Computed values

Task: estimate the r2SCAN+rVV10 + transition-state theory with a kT/h prefactor result for a Ge DB backed by three Ge atoms near the Ge(111)/GeO2 interface (0.9 Å into the Ge from interface 2, total charge 0, reaction: Ge• + H2 → Ge-H + H) (remark: one path at one site in one model; the released atom ends up bonded, not free; not checked against measurements).
Answer: log10 of the ZPE-corrected forward rate constant in s⁻¹ at 125 °C -2.5, log10 of the ZPE-corrected forward rate constant in s⁻¹ at 400 °C 4.0, log10 k_−1 (k_−1 in s⁻¹, reverse step, ZPE-corrected) at 125 °C 5.8 and log10 k_−1 (k_−1 in s⁻¹, reverse step, ZPE-corrected) at 400 °C 8.9

Task: estimate the HSE06 + transition-state theory with a kT/h prefactor result for a Si dangling bond (backed by three Si, a centre of the Pb family) near the interface of SiO2 layer on Si(001) (model no. 3) (0.9 Å into the Si from interface 1, total charge 0, reaction: Si-H + NH3 → Si-NH2 + H2) (remark: one path at one site in one model; not checked against measurements).
Answer: log10 of the ZPE-corrected forward rate constant in s⁻¹ at 125 °C -2.5, log10 of the ZPE-corrected forward rate constant in s⁻¹ at 400 °C 4.1, log10 k_−1 (k_−1 in s⁻¹, reverse step, ZPE-corrected) at 125 °C -1.5 and log10 k_−1 (k_−1 in s⁻¹, reverse step, ZPE-corrected) at 400 °C 4.6

Task: estimate the HSE06 + transition-state theory with a kT/h prefactor result for a Si DB backed by three Si atoms near the Si(001)/HfO2 interface (0.7 Å into the Si from interface 2, the lower (001) face of Si against HfO2, total charge 0, reaction: Si-H + HF → Si-F + H2) (remark: one path at one site in one model; not checked against measurements).
Answer: log10 of the ZPE-corrected forward rate constant in s⁻¹ at 125 °C -5.8, log10 of the ZPE-corrected forward rate constant in s⁻¹ at 400 °C 2.1, log10 k_−1 (k_−1 in s⁻¹, reverse step, ZPE-corrected) at 125 °C -16.0 and log10 k_−1 (k_−1 in s⁻¹, reverse step, ZPE-corrected) at 400 °C -4.0

Task: estimate the LC-ωPBE + transition-state theory with a kT/h prefactor result for a N3≡Ga• dangling bond near the HfO2/GaN(0001) interface (0.7 Å into the GaN from interface 1, the Ga face, (0001), of GaN against HfO2, total charge 0, reaction: Ga• + HF → Ga-F + H) (remark: one path at one site in one model; the released atom ends up bonded, not free; not checked against measurements).
Answer: log10 of the ZPE-corrected forward rate constant in s⁻¹ at 125 °C 5.7 and log10 of the ZPE-corrected forward rate constant in s⁻¹ at 400 °C 8.9